CrMnPt14 (space group No. 123) by r2SCAN + spin-orbit coupling -> orbital moments (spins along c, Mn) 0.035 μB, orbital moments (spins along [110], Mn) 0.040 μB
K3Au2 (space group No. 71), 197Au Mössbauer effect by r²SCAN -> quadrupole splitting (Au) -1.26 mm/s, field gradient Vzz (Au) -11.1 ×10²¹ V/m², field gradient's asymmetry (Au) 0.66
Nb2AuGa (space group No. 123) by r²SCAN -> quadrupole coupling size (Au) 341 MHz, highest NQR line (Au) 171 MHz
Y2Pt2Ga (space group No. 15) by r²SCAN -> field gradient Vzz (Pt) 32.6 ×10²¹ V/m², field gradient's asymmetry (Pt) 0.47
AgCu2O2(SO4)2 (space group No. 12) by HSE06 -> sizes of the largest moments within atomic spheres (O) 0.87 μB, sizes of the largest moments within atomic spheres (Cu) 0.79 μB
SrAuZn2Ga (space group No. 44), 197Au Mössbauer effect by r²SCAN -> quadrupole splitting (Au) 1.13 mm/s, field gradient Vzz (Au) 9.38 ×10²¹ V/m², field gradient's asymmetry (Au) 0.93
Na (space group No. 229) by revTPSS -> bulk modulus 8 GPa [measured: bulk modulus 6.3 GPa (293 K)]
Ti3Co2Au (space group No. 123) by r2SCAN + spin-orbit coupling -> magnetic anisotropy constant 1.09 MJ/m³, magnetic anisotropy energy 0.30 meV per magnetic atom, magnetic anisotropy field 7.9 T, magnetic hardness parameter 3.37, bound on the energy product 24 kJ/m³
ε-Ag2V4O11, W-for-vanadium substitution (W_{V}), Wyckoff 4i, x = 0.15, y = 0, z = 0.15, at equilibrium with the decomposition phases by r2SCAN with HSE06 band edges (remark: further charges may be stable) -> formation energy with Fermi level in mid gap -0.60 eV
V4AuGaC2 (space group No. 187) by r²SCAN -> field gradient Vzz (Au) -19.6 ×10²¹ V/m², field gradient's asymmetry (Au) 0.00, quadrupole coupling size (Au) 259 MHz, highest NQR line (Au) 130 MHz
LaAgMo2O8 (space group No. 82) by r²SCAN -> rms displacement along one axis at 0 K (Ag) 0.047 Å, rms displacement along one axis at 0 K (La) 0.034 Å, rms displacement along one axis at 0 K (Mo) 0.037 Å, rms displacement along one axis at 0 K (O) 0.063 Å
FeSe2 (space group Pa-3), Se vacancy by r2SCAN with HSE06 band edges -> unpaired electrons (charge +2) 2
ZnAlON (space group No. 26), O antisite on the N site (ON), host decomposition products as atomic reservoirs by r2SCAN with HSE06 band edges -> formation energy with Fermi level in mid gap 0.12 eV
YAuSe2 (space group No. 40), 197Au Mössbauer effect by r²SCAN -> quadrupole splitting (Au) -3.24 mm/s, field gradient Vzz (Au) -28.7 ×10²¹ V/m², field gradient's asymmetry (Au) 0.64
Ho2Si4CN6 (space group No. 14), vanadium-for-Ho substitution, 4e Wyckoff site, (x, y, z) = (0.16, 0.09, 0.42) by DD-RSH-CAM (remark: 4f levels left out) -> transition level above valence band (+1/0) 0.61 eV
Mg2ZnN2 (space group No. 139) by r²SCAN -> hole polaron mass 1.5 m_e
NiVSe3 (space group No. 40) by r²SCAN -> mean spins by Hirshfeld partitioning (V) 0.95 μB
CrFeRuAl (space group No. 44) by r2SCAN + spin-orbit coupling -> magnetic anisotropy constant 0.52 MJ/m³, magnetic anisotropy energy 0.084 meV per magnetic atom
Cs8Au3Br4 (space group No. 12) by r2SCAN+rVV10 -> mean electron mass 0.98 electron masses
cubic SiC2N4 (111) on cubic Mg2Sn (111) by r2SCAN+rVV10 -> work of separation 0.61 J/m²
tetragonal ZrO2 (100) with a cubic PbSe (110) overlayer by r2SCAN+rVV10 with HSE06 band edges (remark: this method missed its lab check) -> conduction offset (film less substrate) -2.49 eV
V2CrAl (space group No. 123) by r2SCAN + spin-orbit coupling -> magnetic anisotropy constant -0.30 MJ/m³, magnetic anisotropy energy -0.035 meV per magnetic atom
tetragonal Na3PO4, at 300 kelvin by r²SCAN -> frequency below which heat is carried in 100 nm grains (50%) 73 cm-1, frequency below which heat is carried in 100 nm grains (90%) 253 cm-1
CaV2O6 (space group No. 12), Mo-for-vanadium substitution (Mo_{V}) by r2SCAN with HSE06 band edges (remark: further charges may be stable) -> transition level above valence band (+1/0) 3.39 eV, transition level below conduction band (+1/0) 1.12 eV